First-principles data

WSi2 (tungsten disilicide) (space group I4/mmm, #139), missing tungsten atom
functional: DFT-r2SCAN
remark: this method missed its lab check on diffusion in compounds; uses lower magnetic states in which it wasn't relaxed; may not be converged with the cell's size
E_f,eff (300 °C, stoichiometric composition): 2.01 eV

MoSi2 (molybdenum disilicide) (space group I4/mmm, #139), Si_Mo–V_Mo defect complex
functional: DFT-r2SCAN
remark: this method missed its lab check on diffusion in compounds; may not be converged with the cell's size
E_f,eff (300 °C, stoichiometric composition): 6.00 eV